revPBE predicts that a two-dimensional structure of iron chloride FeCl<sub>2</sub> has a formation energy of -0.83 eV per atom.